DFT results

| Crystal | Symmetry | Method | Result |
|---|---|---|---|
| ZnMoO4 | P2/c | the study of doping limits (r2SCAN, against HSE06's band edges) | E_CBM − E_pin for n-type doping -0.15 eV; p-type Fermi-level pinning energy above the valence-band maximum 1.73 eV |
| Ge2TeSe | R3m | the study of doping limits (r2SCAN+rVV10, against HSE06's band edges) | E_CBM − E_pin for n-type doping 0.58 eV; p-type Fermi-level pinning energy above the valence-band maximum -0.48 eV |
| Hg2CdTe3 | Cc | the study of doping limits (r2SCAN+rVV10, against HSE06's band edges) | E_CBM − E_pin for n-type doping -0.42 eV; p-type Fermi-level pinning energy above the valence-band maximum -0.32 eV |
| Mg₁₅OsBr₆Cl₂₆ | C2/m, #12 | the study of doping limits (r2SCAN+rVV10, against HSE06's band edges) | E_CBM − E_pin for n-type doping 3.61 eV; p-type Fermi-level pinning energy above the valence-band maximum -1.34 eV |
| Mg2SnGeP4 | I-4 | the study of doping limits (r2SCAN, against HSE06's band edges) | E_CBM − E_pin for n-type doping 0.40 eV; p-type Fermi-level pinning energy above the valence-band maximum 0.65 eV |
| lithium zinc zirconium nitride (Li₂ZnZr₂N₄) | Pm, #6 | the study of doping limits (r2SCAN, against HSE06's band edges) | E_CBM − E_pin for n-type doping 1.20 eV |
| barium niobium oxide (BaNb₂O₄) | Pbcm, #57 | the study of doping limits (r2SCAN, against HSE06's band edges) | E_CBM − E_pin for n-type doping 0.81 eV |
| ruthenium osmium telluride (RuOsTe₄) | P2₁2₁2₁, #19 | the study of doping limits (r2SCAN+rVV10, against HSE06's band edges) | E_CBM − E_pin for n-type doping -0.25 eV; p-type Fermi-level pinning energy above the valence-band maximum -0.48 eV |
| strontium calcium antimonide (SrCaSb) | I4/mmm, #139 | the study of doping limits (r2SCAN+rVV10, against HSE06's band edges) | E_CBM − E_pin for n-type doping -0.58 eV; p-type Fermi-level pinning energy above the valence-band maximum -0.87 eV |
| mullite-type Bi₂Al₄O₉ | - | the study of doping limits (r2SCAN, against HSE06's band edges) | E_CBM − E_pin for n-type doping 0.77 eV; p-type Fermi-level pinning energy above the valence-band maximum 0.60 eV |
| AgZn2AlO4 | I-42m | the study of doping limits (r2SCAN, against HSE06's band edges) | E_CBM − E_pin for n-type doping 0.23 eV; p-type Fermi-level pinning energy above the valence-band maximum 0.91 eV |
| cesium bismuth sulfide (Cs₃BiS₃) | P2₁3, #198 | the study of doping limits (r2SCAN+rVV10, against HSE06's band edges) | E_CBM − E_pin for n-type doping 0.41 eV |
| CaGa₂O₄ (calcium gallate) | Pna2₁, #33 | the study of doping limits (r2SCAN, against HSE06's band edges) | E_CBM − E_pin for n-type doping -0.12 eV; p-type Fermi-level pinning energy above the valence-band maximum 1.50 eV |
| Hf3ZrO8 | P1 | the study of doping limits (r2SCAN, against HSE06's band edges) | E_CBM − E_pin for n-type doping 0.26 eV; p-type Fermi-level pinning energy above the valence-band maximum 0.97 eV |
| Ru2Ge3 | P-4c2 | the study of doping limits (r2SCAN, against HSE06's band edges) | E_CBM − E_pin for n-type doping 0.22 eV; p-type Fermi-level pinning energy above the valence-band maximum -0.39 eV |
| barium silver scandium oxide (Ba₂AgScO₄) | P4/mmm, #123 | the study of doping limits (r2SCAN, against HSE06's band edges) | E_CBM − E_pin for n-type doping 0.86 eV; p-type Fermi-level pinning energy above the valence-band maximum 0.64 eV |
| mercury molybdenum telluride (HgMo₂Te₄) | P-3m1, #164 | the study of doping limits (r2SCAN+rVV10, against HSE06's band edges) | E_CBM − E_pin for n-type doping -0.67 eV; p-type Fermi-level pinning energy above the valence-band maximum 0.24 eV |
| ordered Ge₀.₁₂₅Si₀.₈₇₅ | R-3m, #166 | the study of doping limits (r2SCAN, against HSE06's band edges) | E_CBM − E_pin for n-type doping -1.19 eV; p-type Fermi-level pinning energy above the valence-band maximum -1.44 eV |
| MgSc8(SH)6Se2S8 | C2 | the study of doping limits (r2SCAN, against HSE06's band edges) | E_CBM − E_pin for n-type doping 0.97 eV; p-type Fermi-level pinning energy above the valence-band maximum 1.00 eV; lower of the n-type and p-type doping limits 0.97 eV |
| ordered In₀.₅Ga₀.₅N | Pna2₁, #33 | the study of doping limits (r2SCAN, against HSE06's band edges) | E_CBM − E_pin for n-type doping -1.89 eV; p-type Fermi-level pinning energy above the valence-band maximum 0.13 eV |
| TiSi₈N₁₂ | P2₁/m, #11 | the study of doping limits (r2SCAN, against HSE06's band edges) | E_CBM − E_pin for n-type doping -0.31 eV |
| zinc scandium oxide (Zn₂Sc₂O₅) | R3m, #160 | the study of doping limits (r2SCAN, against HSE06's band edges) | E_CBM − E_pin for n-type doping 2.00 eV; p-type Fermi-level pinning energy above the valence-band maximum 1.71 eV |
| yttrium tungsten oxide (Y₆WO₁₂) | R-3, #148 | the study of doping limits (r2SCAN, against HSE06's band edges) | E_CBM − E_pin for n-type doping 0.60 eV; p-type Fermi-level pinning energy above the valence-band maximum 1.24 eV |
| Ag₂HgGeTe₂S₂ | C2, #5 | the study of doping limits (r2SCAN+rVV10, against HSE06's band edges) | E_CBM − E_pin for n-type doping 0.12 eV |